DFT results

interstitial H in amorphous In-Hf-Zn oxide (In:Hf:Zn = 3:1:2) by HSE06 (relaxed in HSE06) (remark: a learned potential made the glass; the activation energy is too high, to judge by measurements on In-Ga-Zn oxides) => standard deviation over samples of the long-range migration barrier from the deepest site (charge +1) 0.20 eV
single copper adatom on titanium (0001) subjected to 3% in-plane biaxial compression by PBEsol (remark: the clean slab's structure differs between functionals) => distance to the nearest Ti atom (at its lowest site) 2.46 Å, height above the clean surface's outermost atom (at its lowest site) 1.42 Å, magnitude of its Hirshfeld spin moment (at its lowest site) 0.00 μB
water attack on cluster-modeled SiO2 (Si(OSiH3)(OH)2-OH) with Si-O bond rupture in aqueous solution, 3 further explicit waters, in pure water, associative path by r²SCAN-D4/SMD//B3LYP-D4 (remark: this method missed its lab check; in ωB97M-V/SMD it lies below a neighboring minimum, so is no barrier from that side) => Gibbs energy of the second transition state relative to the separated reactants (2 H transfers, 25 °C) 64.6 kJ/mol, Gibbs energy of the third transition state relative to the separated reactants (2 H transfers, 25 °C) 66.1 kJ/mol
dissociation of adsorbed Si2Cl6 into 2 adsorbed SiCl3 on the Si-terminated NbSi2(10-12) surface precovered with 5.2 I per nm², 1.53 nm² cell by r²SCAN+rVV10//rev-vdW-DF2 (remark: the same calculation in rev-vdW-DF2 missed its lab check on clean surfaces' barriers; only an estimate, as no saddle converged) => activation barrier from the adsorbed reactant 1.74 eV, energy of the transition state relative to the gas-phase reactant 1.13 eV
O-covered Mo(110) (0.50 ML, threefold sites, 2×1), C atom (in C8H21N2Si; bonded to N and 3 C; one of 2 alike) of reacted SiH2(NHtBu)2 (split into C8H21N2Si (on O) and H (on Mo)), coverage 0.55 per nm² by RPBE ΔSCF on r²SCAN+rVV10 geometries (remark: its lab check passed, but had no case like this; other products may be lower) => core-level C 1s binding energy (from the Fermi level, calibrated to one measured line) 286.40 eV
amorphous Ga-Zn oxide (Ga:Zn = 1:2), Zn atom (neighbours O at 1.90, 1.90, 1.98 and 2.28 Å; nearest metal Ga at 2.92 Å; 2.72 Å from the defect) at interstitial H (charge +1; as a hydroxyl; nearest metals Ga at 2.4 Å, Zn at 2.5 Å, Zn at 2.5 Å, Zn at 2.7 Å and Zn at 2.7 Å) by LAK ΔSCF on r²SCAN geometries (remark: not checked against measurements; a learned potential made the glass; includes a lasting rearrangement of the glass; without the cell's charged background, about 0.2 eV higher per unit of positive charge) => core-level Zn 2p binding-energy shift (relative to its element's mean in the defect-free film) -0.14 eV
bixbyite In2O3 [Ia-3], Re on In's site, on the In site with 6 O neighbours at a mean 2.18 Å, net spin 2 μB at charge +2 and 3 μB at charge +1, in a metastable form at charge +2 by DD-r²SCAN (remark: the host also self-traps holes; such values missed their lab check) => emission width at 0 K (hole capture at charge +1) 0.50 eV
W [Im-3m], Hf migration by the vacancy mechanism, on W's site, paired with a vacancy of W by RPBE on r²SCAN geometries (remark: the same calculation in r2SCAN missed its lab check on differences between solutes) => activation energy of diffusion with equilibrium vacancies 4.84 eV, activation energy of diffusion at a fixed vacancy concentration 1.60 eV
a-In–Ga–Zn–O with cation ratio In:Ga:Zn = 2:3:1, O atom (bonded to 2 In and 2 Ga; to 1 In and 2 Ga without the defect; 2.94 Å from the defect) at an O vacancy holding one H (charge +1; as H on metal; the missing O was bonded to 1 In, 2 Ga and 1 Zn; nearest metals Ga at 1.8 Å, Zn at 2.2 Å, In at 2.4 Å, Ga at 3.1 Å and Zn at 3.5 Å) by r²SCAN (remark: not checked against measurements; a learned potential made the glass; includes a lasting rearrangement of the glass; without the cell's charged background, about 0.2 eV higher per unit of positive charge; with the core hole its sign may differ) => initial-state O 1s binding-energy shift (relative to its element's mean in the defect-free film) 0.55 eV, initial-state O 1s binding-energy shift (relative to the same atom without the defect) 0.28 eV
the gas-phase addition OsO4 + SiH2Cl2 → OsO3(SiH2ClO)Cl by ωB97M-V//ωB97X-D3(BJ) (remark: not checked against measurements) => reaction enthalpy at 298 K 62.0 kJ/mol, Gibbs energy of reaction at 100 °C and 1 bar 118.5 kJ/mol, Gibbs energy of reaction at 200 °C and 1 bar 134.6 kJ/mol, Gibbs energy of reaction at 300 °C and 1 bar 150.8 kJ/mol, Gibbs energy of reaction at 400 °C and 1 bar 166.9 kJ/mol
SiH2CH3 adsorbed on Si-terminated tetragonal MoSi2(112) precovered with 3.6 (Cp) per nm², 1.65 nm² cell by rev-vdW-DF2 (remark: the layer rearranges into a higher form than its reference, and a lower one may exist; the search may have missed a lower arrangement of the layer) => shortest bond from adsorbate Si to surface Mo 2.49 Å, shortest bond from adsorbate Si to surface Si 2.49 Å, shortest bond from adsorbate H to surface Si 1.64 Å, longest C-H bond length within the adsorbate 1.10 Å, C-Si bond length within the adsorbate 1.88 Å, longest Si-H bond length within the adsorbate 1.82 Å
theta-Al2O3, V_O-Ga_Al, charge +1, spin 1/2, on the Al site with 4 O at a mean 1.77 Å and the O site with 3 Al at a mean 1.83 Å, about Cs symmetry, nucleus: O with 3 Al at 1.76 to 1.83 Å, 3.34 Å from the atom with the most spin, mean of 2 alike by HSE06 (remark: this charge is never the stable one) => principal ¹⁷O hyperfine value (smallest in size) -8.26 MHz, principal ¹⁷O hyperfine value (middle in size) -8.29 MHz, principal ¹⁷O hyperfine value (largest in size) -15.6 MHz, core-polarization part of the isotropic ¹⁷O hyperfine coupling 1.65 MHz
bare MgO(100), ordered monolayer of the carboxylic acid C5H10O2 (R-COOH → RCOO* + H*, R = butyl, H* on a surface anion), 4.55 molecules per nm², 2 per cell by r²SCAN+rVV10 on rev-vdW-DF2 geometries (remark: this kind of calculation missed its lab check; such changes were mostly too negative) => change in work function on coating (the step in the vacuum level, with no band bending) 0.89 eV
*PtF6 → *PtF5 + *F over Pt(111) by harmonic transition-state theory on optB88-vdW//rev-vdW-DF2 (remark: the same calculation in rev-vdW-DF2 missed its lab check on barriers) => log10 of the forward rate constant in s⁻¹ (200 °C) 4.1, log10 of the forward rate constant in s⁻¹ (300 °C) 5.7, log10 of the forward rate constant in s⁻¹ (400 °C) 6.9, log10 of the backward rate constant in s⁻¹ (300 °C, per site at unit coverages) 2.6, log10 of the reaction probability per collision from the gas (300 °C) 0.0
parallel heterobilayer of CdCl2 on GaSe with AbbA CaB stacking, sites lettered from the bottom, anions in capitals, strained to a common lattice by rev-vdW-DF2 with spin-orbit coupling (remark: not checked against measurements) => valence band maximum relative to the vacuum above (at 0.25 of the way from Γ to K) -5.904 eV, share of the valence band maximum on layer 1 from the bottom 96 %, share of the valence band maximum on layer 2 from the bottom 4 %, conduction band minimum relative to the vacuum above (at Γ) -4.364 eV, share of the conduction band minimum on layer 1 from the bottom 53 %, share of the conduction band minimum on layer 2 from the bottom 47 %
GaN, V_Ga-Al_Ga, net spin 2 μB at charge -1 and 1 μB at charge -2 by HSE06 (remark: the carrier changes its orbital on the way; from an extrapolated curve; such barriers missed their lab check, and real ones can be far lower) => classical capture barrier from the configuration-coordinate curves (hole capture at charge -2) 1.22 eV
gas-phase oxidative addition Ru(Me-amd)2(CO) + Si2H6 → Ru(Me-amd)2(SiH3)2(CO), Me-amd: N,N'-dimethylacetamidinate by ωB97X-D3(BJ) (remark: a species has a lower, rearranged form; the bond is only partly broken in the product) => reaction entropy at 298 K and 1 bar -208.3 J/(mol K), zero-point contribution to the reaction enthalpy 19.3 kJ/mol
ZnO, Br_O, charge +1 by r²SCAN => displacement of Br from the lattice site 0.07 Å
SiH2(NEt2)2 adsorbed on fluorinated bixbyite Y2O3(111), with 3.1 bridging F per nm², coverage 0.52 per nm², intact by ωB97M-V//r²SCAN+rVV10 (remark: not checked against measurements) => adsorption energy (negative if bound) -2.11 eV
bare m-ZrO2(-111) surface, surface Zr atom (bonded to 6 O, and to O of the adsorbate; 0.8 Å below the adsorbate-free surface's top heavy atom) beside adsorbed atomic O, coverage 0.75 per nm² by HSE06 ΔSCF on r²SCAN+rVV10 geometries (remark: its lab check passed, but had no case like this; less sure for a transition metal in a compound) => core-level Zr 3d5/2 binding-energy shift (relative to the substrate's own line) -0.10 eV
a-In–Ga–Zn–O with cation ratio In:Ga:Zn = 1:2:1, In atom (bonded to 5 O; 3.61 Å from the defect) at an O vacancy (charge +2; the missing O was bonded to 2 Ga and 1 Zn; nearest metals Ga at 2.5 Å, Zn at 2.7 Å, Ga at 2.7 Å, Ga at 2.9 Å and Ga at 3.1 Å) by HSE06 on r²SCAN geometries (remark: such values missed their lab check, which had only other elements; a learned potential made the glass) => quadrupole coupling C_Q of ¹¹⁵In -110 MHz
α-cristobalite SiO2(101) with 2.4 OSiMe3 and 2.4 OH per nm², Cl atom (bonded to Sn; Cl-Sn 2.33 Å; one of 3 alike) of intact adsorbed SnCl4, coverage 0.61 per nm² by HSE06 ΔSCF on r²SCAN+rVV10 geometries (remark: not checked against measurements; one of several forms of this termination) => core-level Cl 2p3/2 binding-energy shift (relative to Cl bonded to Sn in gaseous SnCl4) -1.83 eV
BCl3 adsorbed on Ge(100)-(2×1) with one SH and one H per dimer, all SH on the same side of the row, coverage 0.78 per nm², intact by HSE06-D3//r²SCAN+rVV10 (remark: not checked against measurements) => adsorption energy (negative if bound) -0.76 eV
Ga-Zn-O in the amorphous phase (Ga:Zn at. ratio 1:1), Zn atom (with a share of the trapped electrons; neighbours O at 2.03, 2.08 and 2.09 Å; nearest metal Ga at 2.50 Å; 1.66 Å from the defect) at an O vacancy holding one H (charge -1; as H on metal; the missing O was bonded to 2 Ga and 1 Zn; nearest metals Zn at 1.7 Å, Ga at 1.7 Å, Ga at 2.1 Å, Zn at 3.4 Å and Ga at 3.5 Å) by LAK ΔSCF on r²SCAN geometries (remark: not checked against measurements; a learned potential made the glass; metals trap two of the electrons; without the cell's charged background, about 0.2 eV higher per unit of positive charge) => core-level Zn 2p binding-energy shift (relative to its element's mean in the defect-free film) 0.06 eV
amorphous In-Ga-Zn oxide (In:Ga:Zn = 1:3:6), O atom (bonded to 4 Zn; 2.70 Å from the defect) at interstitial H (charge -1; as H on metal; nearest metals Zn at 1.7 Å, Zn at 1.7 Å, Zn at 3.1 Å, Zn at 3.1 Å and Zn at 3.3 Å) by LAK on r²SCAN geometries (remark: such values missed their lab check; a learned potential made the glass; usually not the lowest form at this charge) => quadrupole coupling C_Q of ¹⁷O 2.26 MHz
gas-phase silylation Ru(C2H5)Cp(CO)2 + SiH2Cl2 → Ru(SiHCl2)Cp(CO)2 + C2H6 by transition-state theory with Eckart tunneling on PW6B95-D3(BJ)//ωB97X-D3(BJ) (remark: not checked against measurements; part of the path wasn't followed, so the barrier may be higher; a lower saddle may exist) => log10 of the rate constant in cm³ molecule⁻¹ s⁻¹ (100 °C, high-pressure limit) -37.9, log10 of the rate constant in cm³ molecule⁻¹ s⁻¹ (200 °C, high-pressure limit) -33.2, log10 of the rate constant in cm³ molecule⁻¹ s⁻¹ (300 °C, high-pressure limit) -30.1, log10 of the rate constant in cm³ molecule⁻¹ s⁻¹ (400 °C, high-pressure limit) -27.9
a-HfO2 (6.7 OH/nm²), band of the Hf-O stretch of OH bonded to two Hf (one mode per cell) at the reacting site after the step O-H* + MoO2Cl2 → O-MoO2Cl* + HCl, 1.2 nm² cell by rev-vdW-DF2 (remark: not checked against measurements; one small patch, and a learned potential made the glass; the product may have lower forms; less sure, as it couples to atoms that were held) => infrared intensity (per cell, field normal to the surface) 11 km/mol
vapor-phase ligand metathesis of SiHCl3 with SiH4 giving SiH2Cl2 and SiH3Cl by transition-state theory with Eckart tunneling on r²SCAN-D4//ωB97X-D3(BJ) (remark: not checked against measurements) => log10 of the rate constant in cm³ molecule⁻¹ s⁻¹ (100 °C, high-pressure limit) -38.2, log10 of the rate constant in cm³ molecule⁻¹ s⁻¹ (200 °C, high-pressure limit) -32.8, log10 of the rate constant in cm³ molecule⁻¹ s⁻¹ (300 °C, high-pressure limit) -29.3, log10 of the rate constant in cm³ molecule⁻¹ s⁻¹ (400 °C, high-pressure limit) -26.8
reaction Ti(N(CH3)2)2Cl2* → Ti(N(CH3)2)Cl2* + N(CH3)2* on Al-terminated γ-TiAl(110) precovered with 3.7 N(CH3)2 per nm², 1.37 nm² cell by RPBE//rev-vdW-DF2 (remark: the layer rearranges into a higher form than its reference, and a lower one may exist; the reactant is unbound in this method, so this means little) => activation barrier from the adsorbed reactant 5.13 eV
bare Ru(0001), band of the antisymmetric C-H stretch of CH3 bonded to O (2 modes per cell) at the reacting site before the step OMe* → O* + CH3* (earlier: OMe is adsorbed alone), 1.0 nm² cell by rev-vdW-DF2 (remark: not checked against measurements) => infrared intensity (per cell, field normal to the surface) 0.0 km/mol
As vacancy near the Al2O3/Ga-terminated GaAs(001) interface, 1.7 Å into the GaAs from interface 1, the upper cation-terminated (001) face of GaAs against Al2O3 by r²SCAN (remark: one site in one model; includes a wider rearrangement of the stack; the same calculation in HSE06 missed its lab check) => transition level above valence band of GaAs (+1/-1) 0.68 eV
fluorine-on-oxygen substitutional defect in amorphous indium-gallium-zinc oxide (In:Ga:Zn molar ratio of 1:4:1) by r²SCAN (remark: a learned potential made the glass; not checked against measurements; a lower hop is often missed; one hop doesn't show how mobile it is) => standard deviation over sites of the lowest single-hop barrier (charge +1, F moves to another place) 0.57 eV